Simulation summary

hydroxylated α-Al₂O₃(0001) surface with 15.3 bridging OH groups per nm², band of the O-H stretch of OH bonded to two Al (the lower in wavenumber of 2 such; one mode per cell) at the reacting site before the step O-H* + Ru(EtCp)2 → O-Ru(EtCp)* + EtCpH, 1.4 nm² cell by r2SCAN+rVV10 => d_avg of the bonds involved in the stretching mode 0.961 Å, Cartesian harmonic force constant k coupling the two atoms along their bond 49.2 eV/Å²
TiRuP (P-62m) by DFT-PBEsol (remark: not checked against measurements; the lattice has imaginary phonons at 295 K in one or more functionals) => specific Sharvin conductance, (0001) plane 0.821 ×10¹⁵ S/m², specific Sharvin conductance, (10-10) plane 0.330 ×10¹⁵ S/m², specific Sharvin conductance, (11-20) plane 0.330 ×10¹⁵ S/m², specific Sharvin conductance, (10-11) plane 0.713 ×10¹⁵ S/m², direction-averaged specific Sharvin conductance 0.536 ×10¹⁵ S/m²
decomposition of adsorbed Ir(CH₂CHCH)(CO)₃ to adsorbed Ir(CO)₃ and adsorbed CH₂CHCH on the Ir(100) surface by harmonic transition-state theory on optB88-vdW//rev-vdW-DF2 (remark: the same calculation in rev-vdW-DF2 missed its lab check on barriers) => log10(kf/s⁻¹) at 200 °C 11.3, log10(kf/s⁻¹) at 300 °C 11.6, log10(kf/s⁻¹) at 400 °C 11.8, log10 of the reverse rate constant in s⁻¹ at 300 °C, per site at unit coverages 8.3
gaseous Hf(OMe)3(OSiMe3), name: trimethoxo(trimethylsiloxo)hafnium by ωB97X-D3(BJ) => q_Hirshfeld(Hf) 0.90 e, q_Hirshfeld per OCH₃ ligand -0.21 e, sum of Hirshfeld atomic charges over the OSi(CH3)3 ligand -0.25 e